Calculated properties

At the r2SCAN+rVV10 level, Ti2N2BrCl in Pmm2 shows an exfoliation energy of 15.6 meV/Å^2, an exfoliation energy per atom of 34 meV per atom, a vacuum level difference between the two sides of the monolayer of 0.39 eV, a layer thickness between outermost atomic planes of 5.34 Å and a strain ε of the layer when freed from the bulk of 0.0 %.
At the r2SCAN+rVV10 level, Tl2PbBe2F8 in R-3m, No. 166 shows an exfoliation energy of 23.3 meV/Å^2, an exfoliation energy per atom of 46 meV per atom and a monolayer ionization potential of 6.92 eV.
According to r2SCAN+rVV10, MgGeS3 in C2/m, No. 12 has an exfoliation energy of 16.8 meV/Å^2, an exfoliation energy per atom of 37 meV per atom, a monolayer ionization potential of 6.80 eV, an electron affinity of an isolated layer of 4.60 eV and a layer thickness between outermost atomic planes of 8.01 Å.
At the r2SCAN+rVV10 level, BN in Fmm2 shows an exfoliation energy of 21.1 meV/Å^2, an exfoliation energy per atom of 57 meV per atom, an exfoliation energy from a more stable stacking of 22.0 meV/Å^2 and a monolayer ionization potential of 6.04 eV.